Calculated properties

| compound | case | method | remark | activation barrier from the separately adsorbed reactants [eV] |
|---|---|---|---|---|
| the reaction Ir(Cp)* + O* → Ir* + cyclo[CH(O)CHCHCHCH]* on Ir(100) | - | optB88-vdW//rev-vdW-DF2 | the same calculation in rev-vdW-DF2 missed its lab check; the saddle is only one stage's, and another may be higher; DFT didn't follow the whole path; the saddle is mainly another motion than the bond's breaking | 1.83 |
| surface step TiBr₄* + H* → TiBr₃* + HBr* on the Al-terminated Al₃Ti(110) surface carrying 17.1 preadsorbed H per nm² | slab cell with a surface area of 1.4 nm² | RPBE//rev-vdW-DF2 | the barrier may be too high, as the path starts above the reactants' lowest state; the layer rearranges into a higher form than its reference, and a lower one may exist; the search may have missed a lower arrangement of the layer | 2.73 |
| ZrF₂* + H* → ZrF* + HF* on the Si-terminated (021) surface of ZrSi₂, indexed with axes c < a < b | - | r2SCAN+rVV10//rev-vdW-DF2 | the same calculation in rev-vdW-DF2 missed its lab check; the saddle is only one stage's, and another may be higher; DFT didn't follow the whole path | 2.25 |
| step in which adsorbed CHCHCHCHCO and adsorbed O react to give adsorbed CCHCHCHCO and adsorbed OH on Pt(111) | - | r2SCAN+rVV10//rev-vdW-DF2 | the same calculation in rev-vdW-DF2 missed its lab check | 1.59 |